Simulation summary

Crystal; System; Method; Remark; Result
amorphous InGaZnO4 with a low mass density of 5.24 g cm⁻³; "Zn atom (bonded to 3 O; to 4 O without the defect; 2.76 Å from the defect) at an O vacancy (charge +2; the missing O was bonded to 1 Ga and 3 Zn; nearest metals Zn at 1.8 Å, Ga at 2.0 Å, Zn at 2.8 Å, Zn at 2.8 Å and In at 3.5 Å)"; HSE06 on r2SCAN geometries; "such values missed their lab check; a learned potential made the glass; includes a lasting rearrangement of the glass"; zinc-67 quadrupolar coupling C_Q 58.6 MHz
gaseous WF5(NEt2); name: (diethylamido)pentafluorotungsten; binary-encounter-Bethe (BEB) theory on Hartree-Fock orbitals with an ωB97M-V threshold; "not checked against measurements; Hartree-Fock's electronic state may differ from DFT's"; "total EI cross section (70 eV) 18.1 Å²; total EI cross section (100 eV) 18.9 Å²; total EI cross section (200 eV) 16.6 Å²; total EI cross section (500 eV) 10.5 Å²; total EI cross section (1000 eV) 6.61 Å²"
bare Mo(110); "C atom (in C6H18N3Ti; bonded to 3 H and N; C-N 1.44 Å) of the adsorbed product of the step Ti(NMe2)4 → Ti(NMe2)3* + NMe2*, coverage 0.89 per nm²"; r2SCAN on r2SCAN+rVV10 geometries; "the product may have lower forms; the hole is probably overscreened in this small cell"; "q_Bader(C) with the core hole (hole charge included) -0.73 e; Bader electrons gained by the adsorbate upon core-hole creation (overestimates the charge transfer) 0.66"
first transition state in the aqueous cleavage of the Si-N bond of Si(SiH3)(NH2)2-NHSiH3 (a cluster model of silicon-rich nitride) by HF with H3O⁺; "3 further explicit waters, etchant at 1 mol/L, its parts already together, associative path; at this point: Si-F forms"; ωB97M-V/SMD//B3LYP-D4; -; "Wiberg bond order (WBO) of the silicon–nitrogen bond to the leaving group 0.84; partial charge on the central Si from IAO population analysis 1.33 e; q_IAO(leaving N) -1.18 e; Si-F WBO (bond being formed) 0.16"